[DFT-HSE06] Rb4ThMo4O16 (rubidium thorium molybdenum oxide) (C2/c, #15), Nb_Mo defect, Wyckoff site 8f, x = 0.05, y = 0.25, z = 0.47 (remark: further charges may be stable): (+1/-1) defect level above the top of the valence band = 1.50 eV, (+1/-1) defect level below the bottom of the conduction band = 3.65 eV
[DFT-HSE06] ordered Ga0.25Al0.75N (Pmn2_1, #31), N_Al defect, Wyckoff position 2a (0, 0.83, 0.5): (+2/+1) defect level above the top of the valence band = 1.27 eV, (+2/+1) defect level below the bottom of the conduction band = 3.70 eV, (+1/0) defect level above the top of the valence band = 2.25 eV, (+1/0) defect level below the bottom of the conduction band = 2.71 eV, (0/-1) defect level above the top of the valence band = 2.70 eV, (0/-1) defect level below the bottom of the conduction band = 2.27 eV
[r2SCAN+rVV10 with HSE06 band edges] RbBSe3 (P21/c), S on Se's site, site 4e at 0.04 0.69 0.86 (remark: further charges may be stable): (+1/0) defect level above the top of the valence band = 0.02 eV, (+1/0) defect level below the bottom of the conduction band = 2.48 eV
[DFT-HSE06] Bi10Mo3O24 (bismuth molybdenum oxide) (C2, #5), N_O defect, on the 4c site with fractional coordinates (0.18, 0.14, 0.84) (remark: further charges may be stable): (+2/-1) defect level above the top of the valence band = 1.22 eV, (+2/-1) defect level below the bottom of the conduction band = 2.60 eV
[DD-RSH-CAM] SrGa2Si2O8 (C2/c), O vacancy (remark: further charges may be stable): (+2/0) defect level above the top of the valence band = 4.38 eV, (+2/0) defect level below the bottom of the conduction band = 4.13 eV
[r2SCAN with HSE06 band edges] double perovskite Sr2SmSbO6, V_Sm defect (remark: 4f levels left out): (+3/+1) defect level above the top of the valence band = 1.08 eV, (+3/+1) defect level below the bottom of the conduction band = 4.55 eV, (+1/0) defect level above the top of the valence band = 1.26 eV, (+1/0) defect level below the bottom of the conduction band = 4.37 eV, (-2/-3) defect level above the top of the valence band = 1.78 eV, (-2/-3) defect level below the bottom of the conduction band = 3.85 eV
[r2SCAN with HSE06 band edges] Ti2Pd2AlSb (titanium palladium aluminum antimonide) (I-42d, #122), O_Sb defect (remark: further charges may be stable): (0/-1) defect level above the top of the valence band = 0.34 eV, (0/-1) defect level below the bottom of the conduction band = 0.53 eV, (-1/-2) defect level above the top of the valence band = 0.63 eV, (-1/-2) defect level below the bottom of the conduction band = 0.23 eV
[DFT-HSE06] CaBi2O4 (calcium bismuth oxide) (C2/m, #12), Ca_i defect (remark: further charges may be stable): (+2/+1) defect level above the top of the valence band = 2.85 eV, (+2/+1) defect level below the bottom of the conduction band = 0.06 eV, (+1/0) defect level above the top of the valence band = 2.90 eV, (+1/0) defect level below the bottom of the conduction band = 0.02 eV